When a rearranged form of bare monoclinic ZrO2(001) (1.07 nm² cell) is calculated with r2SCAN+rVV10, the highest occupied energy level in the top half of the slab with respect to vacuum is -8.02 eV and the lowest empty level of the top half of the slab, measured from vacuum is -3.51 eV.
We ran RPBE on rescaled r2SCAN geometries on a free-standing (110) nanofilm (thickness 0.87 nm) of Ru₂Al₃ [I4/mmm] (4 atomic layers) and found that its N(EF) is 0.463 states/(eV atom).
We ran RPBE on diffusion of Re along the fcc Rh Σ5 (210)[001] symmetric tilt GB (remark: the same calculation in r2SCAN missed its lab check) and found that its activation energy for diffusion along [001] (including any defect formation energy) is 2.05 eV and its activation energy for diffusion along [12̄0] (including any defect formation energy) is 2.38 eV.
We ran r2SCAN+rVV10 on silicon and cerium co-doped tetragonal-phase Hf₀.₅Zr₀.₅O₂ (P42/nmc), at 3.12% and 3.12% of cation sites, respectively (stress-free, one quasi-random Hf15Zr15SiCeO64 cell) (remark: not checked against measurements; the tetragonal cell is distorted, and is tetragonal only on average) and found that its calculated band gap (counting any defect levels) is 2.47 eV.
We ran DFT-HSE06 on Ge_Ga-V_Ga in gallium mononitride (GaN) (net spin 2 μB at charge 0 and 1 μB at charge -1) (remark: such values missed their lab check) and found that its spectral width of the emission at T = 0 K (e⁻ capture, initial q = 0) is 0.37 eV and its free-to-bound emission linewidth at 0 K (hole capture in charge state -1) is 0.32 eV.
We ran DFT-r2SCAN on an O vacancy with added F near the Al₂O₃/In-terminated InP(001) interface (0.1 Å into the amorphous Al2O3 from interface 1, the upper cation-terminated (001) face of InP against Al2O3) (remark: one site in one model; includes a wider rearrangement of the stack; not checked against measurements) and found that its F passivation (binding) energy vs. interstitial F at 5.8 Å depth in amorphous Al₂O₃, EF − EV = Eg/2 in InP, positive if bound is 2.67 eV and its F passivation (binding) energy vs. interstitial F at 5.8 Å depth in amorphous Al₂O₃, EC − EF = 0 in InP, positive if bound is 1.67 eV.
We ran LAK ΔSCF on r2SCAN geometries on an O atom (neighbours Zn at 1.83 Å (which has 3 O), Zn at 2.07 Å (4 O), Zn at 2.08 Å (4 O), Zn at 2.09 Å (4 O); 2.38 Å from the defect) at an O vacancy (charge +2; the missing O was bonded to 1 In and 3 Zn; nearest metals Zn at 2.1 Å, Zn at 2.3 Å, In at 2.6 Å, Zn at 2.9 Å and Zn at 2.9 Å) in amorphous InZnO_x (In/Zn = 1/2) (remark: not checked against measurements; a learned potential made the glass; without the cell's charged background, about 0.2 eV higher per unit of positive charge) and found that its O 1s core-level shift (CLS) from the mean O binding energy in the pristine film is 0.56 eV.
We ran B3LYP-D4/C-PCM on the third intermediate in the aqueous cleavage of the Si-Si bond of Si(SiH3)F2-SiH3 (a cluster model of silicon) by F⁻ (6 further explicit waters, etchant at 1 mol/L, associative path; at this point: with the bond broken and a new group on the center) and found that its d(Si–Si) for the bond to the leaving group is 5.282 Å, its d(Si–O) of the new bond is 1.679 Å and its angle subtended at the central atom by the added group and the leaving group is 68 °.
When rutile-phase TiO₂ containing 1 Sc in place of Ti and 1 Cl in place of O per 16 formula units (lowest arrangement found, stress-free, space group Cm, the ideal rutile cell's axes a ≤ b) is calculated with DFT-PBEsol (remark: not checked against measurements; the rutile cell can't hold a distortion that may lower it; undoped rutile TiO2 comes out much too soft; includes local shifts around the defects), the site-averaged Ti polar displacement δa is 0.074 Å, the mean polar displacement Δ_Ti along b is 0.074 Å and the avg. Ti polar shift ∥ c is 0.010 Å.
When two MoSSe layers sliding from AbA BcB to AbA CaC stacking, the top one S-Mo-Se and the bottom one Se-Mo-S from below (at +4% biaxial strain, sites lettered from the bottom, anions in capitals) is calculated with r2SCAN+rVV10 (remark: not checked against measurements), the lattice const. (fixed to the 1L value at this strain) is 3.365 Å, the magnitude of the electrostatic potential step across a lone MoSSe layer on this lattice is 0.704 V, the change in the electrostatic potential jump, upper minus lower vacuum is 150.8 mV, the out-of-plane 2D switchable polarisation (magnitude of ΔPz/2) is 0.667 pC/m, the binding energy between the layers is 20.84 meV Å⁻² and the interlayer slip barrier is 18.15 meV per unit cell.
We ran HSE06 on r2SCAN geometries on an O atom (bonded to 2 Ga; to 3 Ga without the defect; 1.58 Å from the defect) at interstitial H (charge +1; as a hydroxyl; nearest metals Ga at 2.3 Å, Zn at 2.4 Å, Zn at 2.4 Å, Ga at 2.7 Å and Ga at 3.0 Å) in a-InGaZnO (In:Ga:Zn = 1:4:1) (remark: such values missed their lab check; a learned potential made the glass; the sign means little, as η is near 1) and found that its ¹⁷O C_Q is 4.23 MHz.
When Gd at the Ge position in quartz-type GeO₂ is calculated with DFT-HSE06 (remark: not checked against measurements), the lowest stable charge state q is -1 e.
We ran RPBE on r2SCAN geometries on substitutional P on the Ti site in amorphous Ti₃₈B₂₅N₃₇ (mean over sites) (remark: not checked against measurements; a learned potential made the glass) and found that its site-substitution energy against elemental bulk P and Ti is 3.38 eV.
We ran r2SCAN+rVV10 on one layer of pseudomorphic Cu on Pt(111) (remark: the program warned about an electronic state; the added element's arrangement is assumed) and found that its first moment of the d-projected DOS of top-layer Cu, relative to the Fermi level is -2.01 eV.
When an O atom (bonded to 1 Ga and 2 Zn at 1.81 to 1.90 Å) (the higher in coupling of 2 such) in amorphous GaZnO_x (Ga/Zn = 1/2) (defect-free, quenched sample 7) is calculated with r2SCAN with semicore states (remark: such values missed their lab check; a learned potential made the glass), the ¹⁷O C_Q is 5.12 MHz.
We ran r2SCAN with half a core hole on an O atom (of a hydroxyl; neighbours Ga at 1.99 Å (which has 5 O), In at 2.25 Å (6 O), In at 2.28 Å (6 O); H at 1.008 Å; 1.01 Å from the defect) at interstitial H (charge +1; as a hydroxyl; nearest metals In at 2.6 Å, In at 2.6 Å, Ga at 2.6 Å, Ga at 2.7 Å and In at 3.0 Å) in a-InGaZnO (In:Ga:Zn = 3:2:1) (remark: such values missed their lab check; a learned potential made the glass) and found that its O K-edge absorption onset shift relative to the same atom without the defect is 1.91 eV and its ΔE_centroid (O K-edge XAS, relative to the same atom without the defect) is 1.32 eV.